formula, method, remark, 0 K bond dissociation energy [eV]
the gas-phase dissociation MoSCl3 → MoSCl2 + Cl, PBE0-D3(BJ)//ωB97X-D3(BJ), not checked against measurements, 3.39